Calculated properties

According to r2SCAN+rVV10, the reaction SiH3* → SiH2* + H* (decomposition of an adsorbed fragment; the group's H moves to a surface Si atom that is three or more bonds from its site, and its Si atom bonds to a surface Si atom that is two bonds from its site) at the two atoms of one dimer (Si-SiH3 and Si-H) on Si(001)-2×1 surface with a single subsurface P atom beneath the reactive site, otherwise clean (in-plane supercell area 2.36 nm²) (remark: this method missed its lab check on barriers; a bare dimer is flat rather than buckled in some state; a lower path may exist; its electronic state is in doubt) has an activation barrier of 0.86 eV and a reverse barrier of 1.83 eV. At the r2SCAN+rVV10 level, the etch step (*Si)3SiF + HF(g) + NH3(g) → (*Si)2SiF2 + *SiH + NH3(g) (HF breaking the Si-Si back bond, with NH3 as the proton's relay) on Si(111) with one H bonded to every outermost Si atom (1.15 nm² slab cell) (remark: this method missed its lab check on barriers; a higher saddle may lie on the way; the saddle covers only a later part of the step) shows an activation barrier (from the adsorbed state) of 1.42 eV and a transition-state energy (relative to the separated reactants) of 0.46 eV.